compound; space group; system; functional; remark; surface energy [J/m2]; measured
SrPtH4 (0 0 1); Immm; film 14.0 angstroms in thickness; PET-OMat-S+D3(BJ) (machine-learned potential); -; 0.45; -
Y4Ir2Pd (10-11); R-3m; film 8.2 angstroms in thickness; PET-MAD-S 1.6 (machine-learned potential); -; 1.33; -
KPF6 (11-20); R-3; film 14.6 angstroms in thickness; DFT (r2SCAN); -; 0.13; -
Mg5Pd6Sn (0 0 1); P2/m; film 13.2 angstroms in thickness; DFT-PBEsol; -; 1.29; -
Ta5W (1 1 0); P4/mmm; film 9.2 angstroms in thickness; DFT (r2SCAN); -; 2.67; -
MgCd4S3Se2 (11-20); R3m; film 6.3 angstroms in thickness; MS0; doubtful: it includes the strain energy of another functional's geometry; 0.42; -
Ba2HgAsBi (1 0 0); Cmc21; film 7.2 angstroms in thickness; PET-OMat-S (machine-learned potential); -; 0.43; -
Fe2O3 (10-11); R-3c; film 7.8 angstroms in thickness; DFT-PBEsol; -; 1.65; Fe2O3 (haematite, R-3c): mean surface energy 1.357 J/m² (surface free energy in vacuo)